Q: What does DFT (PBEsol) give for the (101) C16 Al2Cu surface (3.8 Å film)?
A: The avg. NN distance rNN is 2.466 angstrom, the separation of the film's two opposite outermost atomic planes is 2.316 angstrom and the minimum distance between any two atoms is 2.446 angstrom.

Task: estimate the PET-OMat-S (machine-learned potential) result for Ni8Al4BiSb3 in Cm, No. 8.
Answer: incompressibility 115 GPa